Simulation summary

[ωB97X-D3(BJ)] gaseous Nb(NtBu)F, name: (tert-butylimido)fluoroniobium: d(Nb–N) = 1.738 angstrom, d(Nb–F) = 1.913 angstrom, bond angle ∠(F–Nb–N) = 120 degrees
[ωB97X-D3(BJ)] gaseous Nb(NtBu)Br⁻, quartet, anion of: bromo(tert-butylimido)niobium: d(Nb–N) = 1.798 angstrom, d(Nb–Br) = 2.621 angstrom, bond angle ∠(Br–Nb–N) = 155 degrees
[ωB97X-D3(BJ)] gaseous Nb(NtBu)H⁻, quartet, anion of: (tert-butylimido)hydridoniobium (remark: a ground state's spin is unsure): d(Nb–N) = 1.796 angstrom, Nb(center)–H(ligand) distance = 1.947 angstrom, bond angle ∠(H–Nb–N) = 131 degrees